Simulation summary

Task: estimate the PBEsol+SOC result for Na2MnF6 [P-31m] (spins alternating (11-20) planes) (remark: doubtful: it includes the strain energy of another functional's geometry).
Answer: energy relative to the ferromagnetic start -0.66 meV per Mn atom

Q: What does WC give for MnHg3Se4 [P-43m] (no spin) (remark: doubtful: it includes the strain energy of another functional's geometry)?
A: The energy relative to the ferromagnetic start is 1822 meV per Mn atom.

Q: What does DFT-r2SCAN give for Mn2CaC2 [Fddd, orthorhombic] (AFM stacking of FM (010) layers) (remark: doubtful: it includes the strain energy of another functional's geometry)?
A: The energy relative to the ferromagnetic start is 90.77 meV per Mn atom.

Q: What does DFT-HSE06 give for Pd5MnCd4 [P4/mmm, tetragonal] (AFM stacking of FM (110) layers) (remark: doubtful)?
A: The energy relative to the ferromagnetic start is -62.06 meV per Mn atom.